DFT results

formula  symmetry  functional  average volume per atom [A^3/atom]
monoclinic AlTa₂Se₆  C2/m, monoclinic  r²SCAN+rVV10  23
monoclinic CoPd₅  C2/m, monoclinic  r²SCAN  14
orthorhombic Ca₂PtN₂  Immm, orthorhombic  r²SCAN  15
tetragonal Fe₃Co₄Ge  P4/mmm, tetragonal  r²SCAN  12
cubic Y₄SbTe₃  Pm3̄m, cubic  r²SCAN+rVV10  29
cubic YRuGa₃  Pm3̄m, cubic  r²SCAN  17
hexagonal ErZn₃P₃  P6₃/mmc, hexagonal  r²SCAN  19
hexagonal Hf₂InN  P6₃/mmc, hexagonal  HSE  17
cubic La₄Re₆O₁₉  I23, cubic  r²SCAN  13
tetragonal In₂GeS  I4̄2d, tetragonal  r²SCAN+rVV10  27
hexagonal Ba₅Zn₃Ga₂Pb  P6̄m2, hexagonal  r²SCAN  32
Sc4GaS3  Cmmm  r²SCAN  19